{"formula": "CrPt₉Sn₂", "sg": "No. 123", "xc": "r2SCAN+SOC", "magnetic anisotropy energy density [MJ/m³]": 3.65, "MAE [meV per magnetic atom]": 4.3, "anisotropy field [T]": 45, "magnetic hardness parameter κ": 10.59, "upper bound on (BH)_max [kJ/m³]": 8}
{"formula": "La2MnFeO6", "sg": "C2/m", "xc": "r2SCAN+SOC", "magnetic anisotropy energy density [MJ/m³]": 0.54}
{"formula": "AlP(110) covered by Mo₂C(010)", "xc": "r2SCAN+rVV10", "remark": "this method failed a lab check: work of separation", "ideal work of separation [J/m^2]": 2.63}
{"formula": "SrVCoAs₂", "sg": "No. 119", "xc": "r2SCAN+SOC", "magnetic anisotropy energy density [MJ/m³]": -0.56, "MAE [meV per magnetic atom]": -0.17}
{"formula": "MgIr₂Ge", "sg": "No. 63", "xc": "DFT-r2SCAN", "abs(C_Q) for Ir [MHz]": 91.6, "position of the highest-frequency peak in the iridium NQR spectrum [MHz]": 48.3}
{"formula": "Rb₂AuTaTe₄", "sg": "No. 70", "xc": "r2SCAN+rVV10", "EFG tensor eigenvalue V_zz for Au [×10²¹ V/m²]": -15.0, "EFG asymmetry parameter η at the Au site": 0.15}
{"formula": "MnCu₄Zn₁₅", "sg": "No. 123", "xc": "r2SCAN+SOC", "m_L(Mn) with spins along the c direction [μ_B]": 0.013, "μ_orb of Mn (spins ∥ a) [μ_B]": 0.010}
{"formula": "TeO₂(110) on cubic ZnS(111)A", "xc": "r2SCAN+rVV10 with HSE06 band edges", "ΔE_v (TeO₂ relative to ZnS) [eV]": -0.11, "ΔE_c (TeO₂ relative to ZnS) [eV]": 0.61}
{"formula": "Fe3Co4Ga", "sg": "P4/mmm", "xc": "r2SCAN+SOC", "magnetic anisotropy energy density [MJ/m³]": -0.10, "MAE [meV per magnetic atom]": -0.0084}
{"formula": "La₃Ir₀.₅Sb₀.₅O₇", "sg": "No. 63", "case": "randomly substituted solid solution", "xc": "DFT-HSE06", "calculated bandgap [eV]": 1.81}
{"formula": "alpha-quartz silica", "sg": "No. 154", "case": "aluminum dopant on a silicon site adjacent to a carbon dopant on an oxygen site", "xc": "DFT-r2SCAN", "metastable (+2/+1) thermodynamic transition level above the valence band edge [eV]": 1.15}
{"formula": "C₉H₅N₃", "sg": "No. 14", "case": "sulfur dopant on a nitrogen site, site 4e at 0.38 0.67 0.72, in equilibrium with the phases into which the crystal would decompose", "xc": "r2SCAN+rVV10 with HSE06 band edges", "formation energy in the +1 charge state with the Fermi level at the valence band maximum [eV]": 0.04}
{"formula": "Ba2SrBN3", "sg": "P4/mmm", "xc": "HSE06+SOC", "relaxation-time-normalized electrical conductivity of the undoped crystal at 900 K [×10¹⁸ per Ω m s]": 0.00015}
{"formula": "BaAuSn4", "sg": "Cmcm", "xc": "DFT-r2SCAN", "abs(C_Q) for Au [MHz]": 76.9, "position of the highest-frequency peak in the gold NQR spectrum [MHz]": 39.1}
{"formula": "Bi₂IrO₆", "sg": "No. 136", "case": "Ir-193 Mossbauer data", "xc": "DFT-r2SCAN", "Ir isomer shift δ (vs. Ir metal) [mm/s]": -0.03, "Mössbauer quadrupole splitting of iridium [mm/s]": 2.69, "EFG tensor eigenvalue V_zz for Ir [×10²¹ V/m²]": 17.4, "EFG asymmetry parameter η at the Ir site": 0.10}
{"formula": "YAgAu₂", "sg": "No. 59", "case": "Au-197 Mossbauer data", "xc": "DFT-r2SCAN", "Mössbauer quadrupole splitting of gold [mm/s]": 0.40, "EFG tensor eigenvalue V_zz for Au [×10²¹ V/m²]": 3.72, "EFG asymmetry parameter η at the Au site": 0.27}
{"formula": "La₄SbP₂", "sg": "No. 63", "xc": "r2SCAN+rVV10", "density of states at the Fermi level with spin-orbit coupling [per eV per atom]": 0.62}
{"formula": "P63/mmc MoS2(0001) on R3m Sb2TeSe2(0001)", "xc": "r2SCAN+rVV10 with HSE06 band edges", "remark": "this method missed its lab check", "ΔE_v (MoS₂ relative to Sb₂TeSe₂) [eV]": -0.38, "ΔE_c (MoS₂ relative to Sb₂TeSe₂) [eV]": 0.73}
{"formula": "MnCuAu4", "sg": "P4/mmm", "xc": "r2SCAN+SOC", "m_L(Mn) with spins along the c direction [μ_B]": 0.011, "μ_orb of Mn (spins ∥ a) [μ_B]": -0.007}
{"formula": "KHgRhF6", "sg": "Imma", "xc": "DFT-r2SCAN", "abs(C_Q) for Hg [MHz]": 259, "position of the highest-frequency peak in the mercury NQR spectrum [MHz]": 133}
{"formula": "SrTiO₃(110) on Pb₂ZrTiO₆(110) [perovskite (100)]", "xc": "r2SCAN+rVV10 with HSE06 band edges", "remark": "this method missed its lab check", "ΔE_c (SrTiO₃ relative to Pb₂ZrTiO₆) [eV]": -1.51}
{"formula": "Fe₃Ga₂", "sg": "No. 12", "xc": "DFT-r2SCAN", "volume [Å^3/atom]": 12.7}
{"formula": "KNbO₃/LaScₓLu₁₋ₓO₃ (x = 0.75) interface (substrate: KNbO₃(001))", "xc": "a dielectric-dependent hybrid+SOC", "remark": "the hole barrier from the first layer into the second missed its lab check", "ΔE_v (KNbO₃ relative to LaSc₀.₇₅Lu₀.₂₅O₃) [eV]": -0.064}
{"formula": "UAu₂In", "sg": "No. 225", "case": "Au-197 Mossbauer data", "xc": "DFT-r2SCAN", "Mössbauer quadrupole splitting of gold [mm/s]": 0.03}
{"formula": "SrEuTe2", "sg": "R-3m", "xc": "r2SCAN+U", "Curie–Weiss temperature [K]": 6.1}
{"formula": "Ti₃Ni₄Bi₂Sb₂", "sg": "No. 121", "xc": "HSE06+SOC", "thermoelectric power of the undoped crystal at 300 K [uV/K]": 71}
{"formula": "Cu₂(OH)₃Cl (copper oxychloride)", "sg": "No. 62", "case": "at 300 K", "xc": "DFT-r2SCAN", "heat-capacity-weighted mean anharmonic linewidth relative to frequency (%)": 2.5}
{"formula": "melilite-type La₂Be₂GeO₇", "case": "n-type conduction", "xc": "HSE06+SOC", "thermopower S with 1e+18 carriers/cm³ at 600 K [uV/K]": -501, "thermopower S with 1e+19 carriers/cm³ at 600 K [uV/K]": -306, "thermopower S with 1e+20 carriers/cm³ at 600 K [uV/K]": -131, "thermopower S with 1e+21 carriers/cm³ at 600 K [uV/K]": -32}
{"formula": "IrTlPbH₆", "sg": "No. 156", "case": "Ir-193 Mossbauer data", "xc": "DFT-r2SCAN", "Mössbauer quadrupole splitting of iridium [mm/s]": -1.58, "EFG tensor eigenvalue V_zz for Ir [×10²¹ V/m²]": -10.3, "EFG asymmetry parameter η at the Ir site": 0.00}
{"formula": "Y₆RuS₄", "sg": "No. 63", "xc": "DFT-r2SCAN", "universal anisotropy index A^U": 0.47}
{"formula": "Na₂HgO₂", "sg": "No. 139", "xc": "DFT-r2SCAN", "EFG tensor eigenvalue V_zz for Hg [×10²¹ V/m²]": -78.5, "EFG asymmetry parameter η at the Hg site": 0.00}
{"formula": "GeHSe", "sg": "No. 71", "xc": "r2SCAN+rVV10 shifted to the HSE06 gap", "direct-transition absorption coefficient α(589 nm) [per μm]": 58}